We ran DD-PBE0 on HSE06 geometries on the Ga-Si pair (Ga_{Ge}–Si_{Ge}) in tetragonal germanium dioxide (charge 0, spin 1/2, about Cs symmetry, nucleus: Ge with 6 O at 1.83 to 2.05 Å, 2.05 Å from the atom with the most spin) and found that its germanium-73 quadrupole coupling constant (QCC) is -25.8 MHz and its atomic spin population (Voronoi partitioning) is -0.007 electrons.

When C on O's site next to Ge on Ga's site in beta-Ga2O3 [C2/m] (charge 0, spin 1/2, on the Ga site with 4 O at a mean 1.84 Å and the O site with 3 Ga at a mean 1.87 Å, about C1 symmetry, nucleus: Ge with 3 O at 1.79 to 1.81 Å and 1 C at 1.83 Å, part of the defect, 1.83 Å from the atom with the most spin) is calculated with DD-PBE0 on HSE06 geometries, the germanium-73 quadrupole coupling constant (QCC) is 65.5 MHz and the atomic spin population (Voronoi partitioning) is 0.021 electrons.

We ran r²SCAN on HSE06 geometries on the Ca-Ge pair (Ca_{Y}–Ge_{Y}) in cubic yttrium oxide [Ia-3] (charge +2, spin 1, on the Y site with 6 O at a mean 2.28 Å and the Y site with 6 O at a mean 2.28 Å, about C1 symmetry, nucleus: Ge with 4 O at 1.78 to 1.80 Å, part of the defect, 2.91 Å from the atom with the most spin) and found that its germanium-73 quadrupole coupling constant (QCC) is 11.9 MHz and its atomic spin population (Voronoi partitioning) is -0.008 electrons.

We ran PBEsol on HSE06 geometries on the Ge-Si pair (Ge_{Al}–Si_{Al}) in 2H-aluminum nitride (charge +1, spin 1/2, about Cs symmetry, nucleus: Ge with 4 N at 1.93 to 2.24 Å, part of the defect and with the most spin) (remark: this charge is never the stable one) and found that its germanium-73 quadrupole coupling constant (QCC) is 12.6 MHz and its atomic spin population (Voronoi partitioning) is 0.282 electrons.